Calculated properties

Task: estimate the DFT-r2SCAN result for Co2IrPtAl12 (Pm) (remark: doubtful: it includes the strain energy of another functional's geometry).
Answer: mixing energy relative to CoPtAl6 and CoIrAl6 in the R3m structure 6.597 meV atom⁻¹